First-principles data

WC gives MgCd2ZnS4 (space group P3m1) (P3m1 ordering, 20% unlike pairs) (remark: doubtful: it includes the strain energy of another functional's geometry) an energy relative to the P3m1 ordering with 40% unlike pairs of -0.152 meV/atom.

PBEsol predicts that In2GaAlN4 (space group P3m1) (P3m1 ordering, 10% unlike pairs) (remark: doubtful: it includes the strain energy of another functional's geometry) has an energy relative to the P3m1 ordering with 40% unlike pairs of 1.215 meV/atom.

PBEsol predicts that Hg4S2SeTe (space group P3m1) (P3m1 ordering, 10% unlike pairs) has an energy relative to the P3m1 ordering with 40% unlike pairs of -0.659 meV/atom.

PET-OMat-S (machine-learned potential) predicts that Mg2CdZnO4 (space group P3m1) (P3m1 ordering, 20% unlike pairs) has an energy relative to the P3m1 ordering with 40% unlike pairs of 4.262 meV/atom.

PET-OMat-S+D3(BJ) (machine-learned potential) gives SnSSe (space group P3m1) (P3m1 ordering, 10% unlike pairs) an energy relative to the P3m1 ordering with 40% unlike pairs of -2.442 meV/atom.

GFN1-xTB (tight binding) gives Ga2InAlP4 (space group P3m1) (P3m1 ordering, 20% unlike pairs) an energy relative to the P3m1 ordering with 40% unlike pairs of -20.34 meV/atom.